Calculated properties

Be₂MgMoO₆ (space group R3̄)
functional: r2SCAN+rVV10
density: 4.16 g/cm³
cohesive energy: 5.81 eV/atom

AlHSc₃ (space group Pm3̄m)
functional: r2SCAN+rVV10
density: 3.12 g/cm³
cohesive energy: 4.14 eV/atom
states at Fermi level: 0.60 per eV per atom

Al₁₂Re (space group Im3̄)
functional: r²SCAN
density: 4.05 g/cm³
energy above competing phases: -23 meV/atom
cohesive energy: 4.03 eV/atom
states at Fermi level: 0.19 per eV per atom
experiment: density 3.97 g/cm³ (X-ray)

GeRuY (space group Pnma)
functional: r²SCAN
density: 7.80 g/cm³
energy above competing phases: 47 meV/atom
cohesive energy: 5.53 eV/atom
states at Fermi level: 0.77 per eV per atom

rock salt LaP
functional: r2SCAN+rVV10
density: 5.09 g/cm³
cohesive energy: 5.71 eV/atom
experiment: density 5.18 g/cm³ (cubic, theoretical density), cohesive energy 1050 kJ/mol, or 5.441 eV per atom (heats of formation)

calcite-type BaCO₃
functional: r²SCAN
density: 3.84 g/cm³
energy above competing phases: 75 meV/atom
cohesive energy: 6.01 eV/atom
experiment: BaCO3 (witherite, Pnma): density 4.3 g/cm³

AsCa₄Cl₅ (space group Cmmm)
functional: r2SCAN+rVV10
density: 2.52 g/cm³
cohesive energy: 4.30 eV/atom

AlRuTh (space group P6̄2m)
functional: r²SCAN
density: 9.89 g/cm³
energy above competing phases: 23 meV/atom
cohesive energy: 5.93 eV/atom
states at Fermi level: 0.89 per eV per atom

AgHg₂Zr (space group P4/mmm)
functional: GGA-PBE
density: 11.74 g/cm³
energy above competing phases: 69 meV/atom
cohesive energy: 2.29 eV/atom
states at Fermi level: 0.61 per eV per atom

NbSiY (space group P4/nmm)
functional: r²SCAN
density: 5.57 g/cm³
energy above competing phases: -37 meV/atom
cohesive energy: 5.79 eV/atom
states at Fermi level: 0.35 per eV per atom

RhSn (space group Pnma)
functional: r²SCAN
density: 9.82 g/cm³
cohesive energy: 4.84 eV/atom
states at Fermi level: 0.391 per eV per atom

BaSbSc (space group I4/mmm)
functional: GGA-PBE
density: 5.05 g/cm³
energy above competing phases: 50 meV/atom
cohesive energy: 3.71 eV/atom
states at Fermi level: 0.91 per eV per atom

Br₂Se₂Ta (space group P1̄)
functional: r2SCAN+rVV10
density: 6.38 g/cm³
energy above competing phases: 45 meV/atom
cohesive energy: 4.17 eV/atom

La2AsTe (space group P4/mmm)
functional: GGA-PBE
density: 6.25 g/cm³
cohesive energy: 5.04 eV/atom
states at Fermi level: 0.42 per eV per atom

Rh2Ga3 (space group P-3m1)
functional: GGA-PBE
density: 8.65 g/cm³
energy above competing phases: 78 meV/atom
cohesive energy: 4.39 eV/atom
states at Fermi level: 0.64 per eV per atom

CaNb₄ (space group P4/nmm), no spin
functional: GGA-PBE
density: 6.32 g/cm³
cohesive energy: 5.81 eV/atom
states at Fermi level: 1.33 per eV per atom

CdCl₄Li₂ (space group I4̄2m), no spin
functional: r²SCAN
density: 2.57 g/cm³

CaCu5-type Cu₅La
functional: r²SCAN
density: 8.15 g/cm³
energy above competing phases: -17 meV/atom
cohesive energy: 4.04 eV/atom
states at Fermi level: 0.63 per eV per atom

Cl₆Li₂Pt (space group P3̄1m)
functional: r2SCAN+rVV10
density: 3.65 g/cm³
cohesive energy: 3.28 eV/atom

BaGeO₃ (space group R3̄)
functional: vdW-DF3-opt2
density: 6.04 g/cm³
energy above competing phases: 187 meV/atom
experiment: BaGeO3 (hexagonal): density 4.73 g/cm³

O₇Ta₂Ti (space group I4̄m2)
functional: r2SCAN+rVV10
density: 6.65 g/cm³
energy above competing phases: 34 meV/atom
cohesive energy: 7.33 eV/atom

Cs₃F₂O₆TlV₂ (space group P2₁/m)
functional: r²SCAN
density: 4.69 g/cm³
energy above competing phases: 17 meV/atom
cohesive energy: 4.78 eV/atom

Ge₂LaRh₂ (space group I4/mmm)
functional: r²SCAN
density: 8.71 g/cm³
energy above competing phases: -49 meV/atom
cohesive energy: 5.47 eV/atom
states at Fermi level: 0.49 per eV per atom

Cu₂PbS₄Si (space group Pmn2₁), no spin
functional: r2SCAN+rVV10
density: 5.04 g/cm³
cohesive energy: 4.11 eV/atom
experiment: Cu2PbS4Si (α, trigonal): density 5.0664 g/cm³ (calculated from X-ray cell)